Computed values

Calculations on NiAgAl2 (space group R3m) with PBEsol+DMFT yield a largest paramagnetic-state d-shell local moment at long times of 0.108 μB, a largest unscreened (instantaneous) d-shell local moment of 0.967 μB and a quasi-particle mass in units of the bare band mass of 1.294.
With PBEsol+DMFT, we obtain for Ru2GaP (space group P4/mmm) a largest paramagnetic-state d-shell local moment at long times of 0.008 μB, a largest unscreened (instantaneous) d-shell local moment of 1.459 μB and a quasi-particle mass in units of the bare band mass of 1.089.